Calculated properties

Ge3S2Se (space group P-3m1) was studied in r²SCAN, where its density equals 4.883 g/cm³, its mean distance to the nearest neighbour equals 2.723 Å, its lattice constant a equals 3.870 Å, its lattice constant c equals 9.466 Å and its mean distance from the Ge site to its 6 nearest neighbours equals 2.736 Å.

SnSi₃C₂Ge₂ (space group Amm2) was studied in GGA-PBEsol, where its density of states within about 0.2 eV of the Fermi level equals 0.217 states/eV per atom.